DFT results

CrCo5Ga4 (P4/mmm), (101) surface, 8.3 Å film / DFT-HSE06 / computed band-gap energy 0.00 eV
BiSnAu2In(010) slab (#12), 8.9 Å thick film / DFT-HSE06 / computed band-gap energy 0.00 eV
Pu2Pt2In (P4/mbm) / HSE03 (remark: not the ground state) / computed band-gap energy 0.00 eV
BaSrAg2Sb2Se6 (Pm) / N12-SX / computed band-gap energy 1.43 eV
SnAg6Sr2, (10-10)-oriented film, about 10 Å thick, orientation given in the ordered crystal's axes, with lithium in place of the outermost silver / DFT-HSE06 / computed band-gap energy 0.00 eV
YCu4Ga2 (I4/mmm) / DFT-r2SCAN / computed band-gap energy 0.00 eV
Sc4C2SbTe (#187) / DFT-HSE06 / computed band-gap energy 0.00 eV
BaVF6 (R-3m), (11-20) surface, 11.1 Å film / HISS / computed band-gap energy 4.30 eV
ZnSrF4 (#88) / DFT-PBEsol / computed band-gap energy 5.13 eV
Mg3La3Pt2Pd (P-62m) / DFT-PBEsol / computed band-gap energy 0.00 eV
Mo2Ti(10-10) slab (#164), 7.6 Å thick film / DFT-HSE06 / computed band-gap energy 0.00 eV
cobalt phosphosulphide(010) slab (#31), 4.4 Å thick film / mBEEF / computed band-gap energy 0.00 eV; vs experiment: bulk CoPS (pyrite-type derivative, tetragonal): band gap 0.4 eV (298 K)
CuPb2O3 (#71) / HSE12 (remark: doubtful: the cells may be in different spin or electronic states, so their differences needn't come from the stated change) / computed band-gap energy 0.00 eV
SnHgCu2Se2S2 (#42) / DFT-HSE06 / computed band-gap energy 0.65 eV
RhCoAs2 (#31) / DFT-HSE06 / computed band-gap energy 0.00 eV
Mg3ZnAl3 (P63/m), (10-10) surface, 13.7 Å film / DFT-HSE06 / computed band-gap energy 0.00 eV